Calculated properties

According to r²SCAN+rVV10, from the Fermi surface, BaMo3Se3 in P6_3/m has a direction-averaged plasma frequency of 2.63 eV. According to r2SCAN, CaI2 in Pbca has a magnetization M of 0.00 μB/atom. According to r2SCAN, AlReSi in Cmcm has a formation energy per atom of -0.47 eV per atom. According to r2SCAN, ScSn2Zr5 in I4/mmm has a cell volume per atom of 22.2 Å³/atom. According to r²SCAN+rVV10, Na2CaSiS4 in Pc has a magnetization M of 0.00 μB/atom. At the r2SCAN level, Ti4CNH2 in R-3m shows a D_calc of 4.72 g/cm^3, a ΔE vs. competing phases of 75 meV atom⁻¹, an energy of cohesion of 5.47 eV per atom and a total density of states (TDOS) at EF of 0.50 per eV per atom. At the r²SCAN, for the best-conducting or the mean polarisation level, CaNiIn2 in Cmcm shows a lowest plasmon resonance energy (max-conductivity or avg. polarization) of 12.01 eV. According to r2SCAN, B3HY2 in Cmcm has a magnetization M of 0.00 μB/atom. At the r²SCAN+D4 level, Zr2RhIrBi2 in P-4m2 shows an electron effective mass m* of 0.35 m_0. According to r²SCAN+rVV10, BeF4Li2 in I4/m has a magnetization M of 0.00 μB/atom. At the Boltzmann equation in r²SCAN level, CuGaS4Zn2 in I-42m (temperature: 300) shows a r²SCAN-calculated mean κph at 300 K of 15.9 W/m·K. According to r²SCAN with independent particles and r²SCAN's gap, Ba2O3Pd in Immm has a high-frequency dielectric constant ε∞ in the independent-particle approximation of 5.71 and a spread in the absorption edge across light polarizations of 0.35 eV.